Computed values

With r²SCAN, we obtain for Sc3S2 in R-3m a heat of formation of -1.69 eV per atom.
Calculations on Sn3GeO5 in P21 with r²SCAN yield a ρ_calc of 5.69 g/cm3, a signed distance to the hull of all other phases (positive above) of 90 meV atom⁻¹ and a cohesion energy of 4.56 eV per atom.
Calculations on AgMg2GaS4 in Pmn21 with r²SCAN yield a V/N of 22.2 Å^3/atom.
Calculations on a NaCuTe(10-12) slab in P6₃/mmc, no. 194 with r²SCAN yield a γ_surf of 0.41 J/m2.
With r2SCAN+rVV10, we obtain for HfZr₄O in C2/c, no. 15 a magnetic moment per atom of 0.00 μ_B/atom.
With r²SCAN, we obtain for a LiSrYS₃(012) slab in Pnma, no. 62 a γ_surf of 0.69 J/m2.
With r²SCAN, we obtain for DyMn₂O₆ in P-31m, no. 162 a K_0 of 176 GPa.
Calculations on LuSiB in P-6m2, no. 187 with r²SCAN yield a V/N of 14.0 Å^3/atom.
With r²SCAN, we obtain for an isolated Ta impurity in ordered Hf₀.₈Zr₀.₂N in I4/m, no. 87 a solution energy of Ta of -0.42 eV, a solution energy of Ta referenced to its chemical potential at saturation of 0.54 eV and a Ta impurity relaxation volume Ω_rel of -3.1 Å³.
With r2SCANh, we obtain for AlTi₂O₅ in Cmcm, no. 63 a calculated E_g (direct) of 1.08 eV, a ρ_calc of 3.91 g/cm3 and a signed distance to the hull of all other phases (positive above) of 34 meV atom⁻¹.
Calculations on NaHSO4·H2O in Cc with HSE06 yield a calculated E_g of 7.58 eV.
Calculations on wurtzite-derived Mg₂SbN₃ with HSE06 yield a HSE06 Fermi surface complexity factor for electrons of 1, an effective mass m* of electrons along the axis of smallest mass from the HSE06 hybrid functional of 0.22 m0, an effective mass m* of electrons along the axis of largest mass from the HSE06 hybrid functional of 0.28 m0, a HSE06 minimum direct CB1–CB2 splitting near the CBM of 2.49 eV, an assured N_v*K* for electrons (HSE06) of 1 and an assured m*_DOS,e (HSE06) of 0.25 m0.